Computed values

According to LAK, tetragonal CuPtTeS [I-4m2] (remark: doubtful: it includes the strain energy of another functional's geometry) has a ΔE_mix vs. P4/mmm PtCuTe2 and P4/mmm PtCuS2 of 65.01 meV/atom.